{"formula": "antipolar Pbca-Hf0.5Zr0.5O2 with 6.25% of the host cations replaced by cerium", "case": "film constrained in plane to the (111) net of the polar phase, biaxially strained by +2%, own lowest-energy orientation, alloy modeled by one Hf15Zr15Ce2O64 SQS", "xc": "r2SCAN+rVV10", "remark": "not checked against measurements", "minimum pseudocubic lattice parameter [angstrom]": 5.098, "bpc (apc ≤ bpc ≤ cpc) [angstrom]": 5.127, "largest of the three pseudocubic cell lengths [angstrom]": 5.300}
{"formula": "NH3 on an unsupported h-BN monolayer", "case": "not dissociated, surface concentration 0.74E14 cm-2", "xc": "r2SCAN+rVV10", "remark": "not checked against measurements", "adsorption energy, negative when adsorption is favourable [eV]": -0.15}